Within r2SCAN+rVV10, a surface Zn atom (bonded to 3 O, and to F of the adsorbate; 0.1 Å above the adsorbate-free surface's top heavy atom; one of 2 alike) beside the adsorbed product of the step WF6 → WF5* + F* on bare wurtzite ZnO(10-10) (coverage 0.75 per nm²) (remark: the product may have lower forms) is found to have a minimum bond distance r$_{min}$(Zn–O) of 1.95 Å, a d$_{max}$(Zn–O) of 2.12 Å and a Zn–F bond length to the adsorbate of 1.90 Å.